Calculated properties

Crystal  Space group  Functional  Static dielectric constant
NbVO5  #31  r2SCAN  40
PtZnF6  #148  r2SCAN  6